DFT results

C dangling bond (backed by three C, a C on a Si site of the top layer) with added O near the interface of SiO2 on the polar faces of 4H-SiC (model 4), 1.1 Å into the 4H-SiC from interface 1, the Si face, (0001), of 4H-SiC against SiO2
functional: r2SCAN
remark: one site in one model; a lower structure may be missing; the defect moves or rebonds away from this site; its depth differs with its charge; the same calculation in HSE06 missed its lab check
trap energy E$_T$ − E$_V$ for the 0/-1 transition, with E$_V$ of 4H-SiC: 1.38 eV